Calculated properties

Formula	Space group	System	Method	Remark	Result	measured
Cu$_4$HfZn$_4$	I4/mmm, #139	-	HSE06	doubtful: it includes the strain energy of another functional's geometry	formation energy -0.05 eV per atom	-
Ge (germanium)	P4$_2$/mnm, #136	(110) facet, d$_{slab}$ = 9.2 Å, hydrogen termination	HSE06	-	electron affinity 3.39 eV	-
AlGaSc	P$\bar{6}$m2, #187	Cd at the Ga position (Cd$_\text{Ga}$), 1 in every 12 substituted	r2SCAN+SOC	doubtful: it includes the strain energy of another functional's geometry	substitution energy 0.66 eV	-
La$_2$Mn$_3$P$_4$Rh	P$\bar{4}$m2, #115	Cu at the Mn position (Cu$_\text{Mn}$) (site 3 of 3), 1 in every 9 substituted	optB88-vdW	doubtful: the result may owe much to the strain of another method's geometry	spin polarisation near the Fermi level -9.04 %; largest spin moment on one atom 1.974 μB	-
PS$_3$Sc$_8$Te$_3$	R$\bar{3}$m, #166	neutral Sc vacancy (V$_\text{Sc}$) (next to 3 S), 30-atom supercell, elemental reference states	SevenNet-0 (machine-learned potential)	-	formation energy 1.15 eV	-
CoNi7	Fm-3m	-	RPA@PBEsol	doubtful: it includes the strain energy of another functional's geometry	formation energy 0.01 eV per atom	-
Te$_3$Ti$_2$	C2/m, #12	-	r2SCAN	-	density of states within about 0.2 eV of the Fermi level 0.719 states/eV per atom	-
GaAs (gallium monoarsenide)	P4$_2$/mnm, #136	(100) facet, t$_{film}$ = 6.9 Å	r2SCAN+D3(BJ)	-	ionization potential 5.28 eV	GaAs (F-43m): ionisation energy 5.54 eV ((100) face, average over various surface reconstructions)
rhombohedral KIO3	R3c, rhombohedral	Rb incorporated on the K sublattice, 1 out of 6	PET-OMat-S (machine-learned potential)	-	substitution energy 0.02 eV	-
rhombohedral TlGdSe2(11-20) surface	R-3m	slab thickness = 4.1 Å	HSE06	-	electron affinity 2.83 eV	-
Sr3BiS4	I4/mmm	(100) surface, 12.0 Å film	r2SCAN+SOC	-	density of states within about 0.2 eV of the Fermi level 0.232 states/eV per atom	-
Ge$_7$Si$_2$Sn$_3$	C2, #5	neutral Sn vacancy (V$_\text{Sn}$) (next to 3 Ge and 1 Sn), 36-atom supercell, elemental reference states	SevenNet-0 (machine-learned potential)	-	formation energy 0.79 eV	-
AuCo$_2$Sn$_4$	R$\bar{3}$m, #166	-	rMS-RPBEl	-	density of states within about 0.4 eV of the Fermi level 0.552 states/eV per atom	-
NaAgTeI6	R3	-	r2SCAN+D3(BJ)	doubtful	mean electron effective mass 2.60 electron masses	-
Ge$_6$NbSc$_9$	P$\bar{3}$1m, #162	long dopant–dopant distance	PET-MAD-S 1.6 (machine-learned potential)	-	interaction energy of the pair (negative for attraction) -0.187 eV	-
Rh2O3(II)-type gallium sesquioxide(100)	-	t$_{film}$ = 14.7 Å	r2SCAN+D3(BJ)	doubtful: the cell isn't fully relaxed	surface energy 1.61 J/m²	-